Calculated properties

compound	symmetry	case	theory	remark	result
hydroxylated MgO(111), with 13.1 bridging OH per nm²	-	reaction O-H* + Si2Cl6 → O-Si(SiCl3)Cl2* + HCl (first ligand exchange; SiCl3 = trichlorosilyl), 0.91 nm² supercell	transition-state theory on RPBE//r2SCAN+rVV10	r2SCAN+rVV10 missed its lab check on barriers	log10 of the rate of crossing the barrier in s⁻¹ (from the gas at 1 Torr, per free site, 200 °C) -13.0; log10 of the rate of crossing the barrier in s⁻¹ (from the gas at 1 Torr, per free site, 300 °C) -10.7; log10 of the rate of crossing the barrier in s⁻¹ (from the gas at 1 Torr, per free site, 400 °C) -9.1
near-interface H interstitial in Al2O3/Si(001)	-	0.8 Å into the Si from interface 1, the upper (001) face of Si against Al2O3, bonded to 1 O at charge +1, bonded to 1 Si at charge -1	HISS	one site in one model; its rebonding leaves an atom further out short of a bond; its depth differs with its charge; the same calculation in HSE06 missed its lab check	effective correlation energy U (charge 0) -0.82 eV
alpha-alumina	-	ruthenium dopant on an aluminum site, charge 0, spin 1/2, about C3 symmetry, nucleus: Al with 6 O at 1.84 to 2.02 Å, 2.67 Å from the atom with the most spin	PBEsol on HSE06 geometries	the isotropic part lacks core polarization	isotropic ²⁷Al hyperfine coupling a 6.05 MHz; axial ²⁷Al hyperfine coupling b (A∥ = a + 2b) 1.04 MHz
an extra Au atom in amorphous SiO2	-	charge 0, mean over cells' lowest sites	DFT-r2SCAN	this method missed its lab check; a learned potential made the glass	distance from Au to its nearest atom 3.16 Å
a-In2O3	-	O atom (bonded to 3 In; 3.37 Å from the defect) at an O vacancy (charge 0; the missing O was bonded to 4 In; nearest metals In at 2.0 Å, In at 2.1 Å, In at 2.3 Å, In at 2.8 Å and In at 3.4 Å)	DFT-r2SCAN	not checked against measurements; a learned potential made the glass; the structure isn't a minimum in HSE06; it may ionize in a larger cell; with the core hole its sign may differ	initial-state O 1s binding-energy shift (relative to its element's mean in the defect-free film) 0.01 eV; initial-state O 1s binding-energy shift (relative to the same atom without the defect) 0.13 eV
gas-phase ion-pair formation e⁻ + LaCp2H → LaCp2⁺ + H⁻ + e⁻	-	-	B2GP-PLYP-D3(BJ)//ωB97X-D3(BJ)	not checked against measurements	thermochemical threshold energy at 0 K 6.91 eV
h-BN-like GaN with 16.7% In substitution on the cation sublattice, layers constrained to be planar	-	epitaxial constraint: wurtzite-phase (0001), biaxial strain 0%, single quasirandom configuration, Ga40In8N48	r2SCAN+rVV10	not checked against measurements	lattice constant a 3.236 Å; lattice constant c 5.177 Å
CH3CH2OH adsorbed on Ru(0001) precovered with 1.3 cod per nm²	-	1.59 nm² cell, cod: 1,5-cyclooctadiene	r2SCAN+rVV10//rev-vdW-DF2	the same calculation in rev-vdW-DF2 missed its lab check on clean surfaces; the clean surface's cell may differ in width; it binds differently on the clean surface	change in adsorption energy from the clean surface (positive if weaker) 0.20 eV
substrate-free Hf0.5Zr0.5O2 film with a thickness of 6 cation layers, cut parallel to the (010) plane of the polar Pca21 crystal	-	[001] polar axis, Hf and Zr on alternating atomic planes, H2O adsorbed on both surfaces at 3 per 27 Å² each	HSE06 on r2SCAN+rVV10 geometries	not checked against measurements; some molecules are loosely bound and turn easily; sensitive to the arrangement of H	magnitude of the difference between its faces' vacuum levels 0.06 eV
ZrSiO4	I41/amd	F on O's site next to F on O's site, charge +1, spin 1/2, about C2 symmetry, nucleus: F with 1 Si at 1.66 Å and 2 Zr at 2.32 to 2.51 Å, part of the defect, 2.32 Å from the atom with the most spin, mean of 2 alike	DFT-HSE06	this charge is never the stable one; in a test radical the isotropic part was over 25% off the all-electron value	isotropic ¹⁹F hyperfine coupling a 14.4 MHz; axial ¹⁹F hyperfine coupling b (A∥ = a + 2b) 13.8 MHz
single Mn adatom on a free monolayer of MoS2, with one top S in 16 missing	-	adsorption only, no surface reaction	HSE06+D3(BJ)//r2SCAN+rVV10	the same calculation in r2SCAN+rVV10 missed its lab check	binding energy against the free atom (positive if bound) 3.55 eV
amorphous In-Ga oxide (In:Ga = 1:1)	-	O atom (bonded to 1 In and 2 Ga; 3.74 Å from the defect) at an O vacancy (charge 0; the missing O was bonded to 1 In and 2 Ga; nearest metals Ga at 1.4 Å, In at 1.9 Å, Ga at 2.2 Å, In at 3.6 Å and Ga at 3.7 Å)	DFT-r2SCAN	not checked against measurements; a learned potential made the glass; with the core hole its sign may differ	initial-state O 1s binding-energy shift (relative to its element's mean in the defect-free film) 0.29 eV; initial-state O 1s binding-energy shift (relative to the same atom without the defect) -0.01 eV
hexagonal La2O3	P-3m1	Mg on La's site	r2SCAN with HSE06 band edges	r2SCAN misplaces the host's 4f levels; the host's gap may be too narrow; the carriers probably lie mostly on the host's atoms; this method missed its lab check	transition level above valence band (+1/-1) 1.20 eV; transition level below conduction band (+1/-1) 4.08 eV
the third transition state in the aqueous cleavage of the Si-O bond of Si(OH)3-OAl(OH)2(H2O) (a cluster model of a silicate of Al) by acid hydrolysis with H3O⁺	-	3 further explicit waters, etchant at 1 mol/L, associative path; at this point: Si-O breaks	ωB97M-V/SMD//B3LYP-D4	-	Si-O Wiberg bond order (bond to the leaving group) 0.17
Si(111), with one OH on each top Si atom	-	band of the O-H stretch of OH bonded to Si (8 modes per cell) at the reacting site before the step O-H* + HfCl4 → O-HfCl3* + HCl, 1.2 nm² cell	DFT-PBEsol	not checked against measurements; an idealized termination	infrared intensity (per cell, field normal to the surface) 120 km/mol
cleavage of SiH3CH3* into SiH2CH3* + H* on a CoSi2(111) slab terminated by Si and pre-covered by 6.3 CH2CHCH2 per nm²	-	surface cell area 1.12 nm²	RPBE//rev-vdW-DF2	the surface itself rearranges; the search may have missed a lower arrangement of the layer; no saddle was found on the path; the reactant is unbound in this method, so this means little	energy of the proposed path's top above the adsorbed reactant 2.69 eV